Compound, Case, Method, Remark, Result
gas-phase reaction Ca(NH2)2 → Ca(NH2) + NH2, -, CCSD(T)//PBE0-D3(BJ), not checked against measurements, bond dissociation enthalpy (BDE) at 298 K 318.9 kJ mol⁻¹
gas-phase reaction Cu(hfac)2(PH3) → Cu(hfac)2 + PH3, hfac: hexafluoroacetylacetonato, r2SCAN-D4//PBE0-D3(BJ), this method missed its lab check, bond dissociation enthalpy (BDE) at 298 K 27.0 kJ mol⁻¹
gas-phase reaction TiCl(NH2)3 → TiCl(NH2)2 + NH2, -, ωB97M(2)//PBE0-D3(BJ), not checked against measurements, bond dissociation enthalpy (BDE) at 298 K 355.0 kJ mol⁻¹
gas-phase reaction NbO(OtBu)3 → NbO(OtBu)2 + OtBu, -, ωB97M(2)//PBE0-D3(BJ), not checked against measurements, bond dissociation enthalpy (BDE) at 298 K 468.6 kJ mol⁻¹
gas-phase reaction LaCp2Cl → LaCp2 + Cl, -, PBE0-D3(BJ), not checked against measurements, "bond dissociation enthalpy (BDE) at 298 K 515.5 kJ mol⁻¹; reaction entropy ΔSr (298 K, 1 bar) 100 J/(mol K)"
gas-phase reaction Zn(EtCp)2 → Zn(EtCp) + EtCp, -, ωB97M-V//PBE0-D3(BJ), not checked against measurements, "bond dissociation enthalpy (BDE) at 298 K 245.1 kJ mol⁻¹; ΔG (298 K, 1 bar) 186 kJ mol⁻¹; ΔG (500 K, 1 bar) 142 kJ mol⁻¹; ΔG (700 K, 1 bar) 98 kJ mol⁻¹"
gas-phase reaction ZrCl3(NEt2) → ZrCl2(NEt2) + Cl, -, r2SCAN-D4//PBE0-D3(BJ), not checked against measurements, bond dissociation enthalpy (BDE) at 298 K 490.6 kJ mol⁻¹
the gas-phase reaction AsEt → As + Et, -, r2SCAN-D4//PBE0-D3(BJ), -, bond dissociation enthalpy (BDE) at 298 K 213.0 kJ mol⁻¹
the gas-phase reaction ZnMe2 → ZnMe + Me, -, ωB97M(2)//PBE0-D3(BJ), the same calculation in ωB97M-V missed its lab check, bond dissociation enthalpy (BDE) at 298 K 316.0 kJ mol⁻¹
gas-phase reaction WOCl4(NH3) → WOCl4 + NH3, -, ωB97M-V//PBE0-D3(BJ), this method missed its lab check, "bond dissociation enthalpy (BDE) at 298 K 94.5 kJ mol⁻¹; ΔG (298 K, 1 bar) 57 kJ mol⁻¹; ΔG (500 K, 1 bar) 31 kJ mol⁻¹; ΔG (700 K, 1 bar) 6 kJ mol⁻¹"
the gas-phase reaction Zr(tBu)Cl3 → ZrCl3 + tBu, -, PBE0-D3(BJ), not checked against measurements, "bond dissociation enthalpy (BDE) at 298 K 244.3 kJ mol⁻¹; reaction entropy ΔSr (298 K, 1 bar) 185 J/(mol K)"
gas-phase reaction SiCl3(SH) → SiCl3 + SH, -, ωB97M(2)//PBE0-D3(BJ), not checked against measurements, bond dissociation enthalpy (BDE) at 298 K 377.8 kJ mol⁻¹
gas-phase reaction Ru(allyl)2(cod) → Ru(allyl)(cod) + allyl, "cod: 1,5-cyclooctadiene", r2SCAN-D4//PBE0-D3(BJ), not checked against measurements, bond dissociation enthalpy (BDE) at 298 K 221.3 kJ mol⁻¹
the gas-phase reaction SnCl3(NEt2) → SnCl3 + NEt2, -, ωB97M-V//PBE0-D3(BJ), not checked against measurements, "bond dissociation enthalpy (BDE) at 298 K 246.5 kJ mol⁻¹; ΔG (298 K, 1 bar) 190 kJ mol⁻¹; ΔG (500 K, 1 bar) 150 kJ mol⁻¹; ΔG (700 K, 1 bar) 111 kJ mol⁻¹"
gas-phase reaction GeH2(SMe2) → GeH2 + Me2S, -, ωB97M-V//PBE0-D3(BJ), not checked against measurements, "bond dissociation enthalpy (BDE) at 298 K 92.8 kJ mol⁻¹; ΔG (298 K, 1 bar) 51 kJ mol⁻¹; ΔG (500 K, 1 bar) 23 kJ mol⁻¹; ΔG (700 K, 1 bar) -4 kJ mol⁻¹"
gas-phase reaction Fe(tfac)3 → Fe(tfac)2 + tfac, tfac: trifluoroacetylacetonato, r2SCAN-D4//PBE0-D3(BJ), not checked against measurements; a ground state's spin is unsure, bond dissociation enthalpy (BDE) at 298 K 241.3 kJ mol⁻¹
gas-phase reaction TaF5(NH2Me) → TaF5 + MeNH2, -, r2SCAN-D4//PBE0-D3(BJ), not checked against measurements, bond dissociation enthalpy (BDE) at 298 K 137.9 kJ mol⁻¹
the gas-phase reaction Hf(NMe2)3(OiPr) → Hf(NMe2)2(OiPr) + NMe2, -, PBE0-D3(BJ), not checked against measurements, "bond dissociation enthalpy (BDE) at 298 K 371.8 kJ mol⁻¹; reaction entropy ΔSr (298 K, 1 bar) 196 J/(mol K)"
gas-phase reaction NbCl4Br → NbCl4 + Br, -, ωB97M-V//PBE0-D3(BJ), not checked against measurements, "bond dissociation enthalpy (BDE) at 298 K 190.7 kJ mol⁻¹; ΔG (298 K, 1 bar) 149 kJ mol⁻¹; ΔG (500 K, 1 bar) 121 kJ mol⁻¹; ΔG (700 K, 1 bar) 93 kJ mol⁻¹"
the gas-phase reaction Ge(tfac)2 → Ge(tfac) + tfac, tfac: trifluoroacetylacetonato, ωB97M(2)//PBE0-D3(BJ), not checked against measurements, bond dissociation enthalpy (BDE) at 298 K 341.6 kJ mol⁻¹
gas-phase reaction NHI2 → NHI + I, -, CCSD(T)//PBE0-D3(BJ), not checked against measurements, bond dissociation enthalpy (BDE) at 298 K 135.6 kJ mol⁻¹
gas-phase reaction Sn(NMe2)3(OH) → Sn(NMe2)2(OH) + NMe2, -, PBE0-D3(BJ), not checked against measurements, "bond dissociation enthalpy (BDE) at 298 K 210.3 kJ mol⁻¹; reaction entropy ΔSr (298 K, 1 bar) 192 J/(mol K)"
the gas-phase reaction SnMe(NMe2)3 → Sn(NMe2)3 + Me, -, CCSD(T)//PBE0-D3(BJ), -, bond dissociation enthalpy (BDE) at 298 K 264.4 kJ mol⁻¹
gas-phase reaction GaCl2(SMe) → GaCl2 + SMe, -, PBE0-D3(BJ), not checked against measurements, "bond dissociation enthalpy (BDE) at 298 K 309.4 kJ mol⁻¹; reaction entropy ΔSr (298 K, 1 bar) 162 J/(mol K)"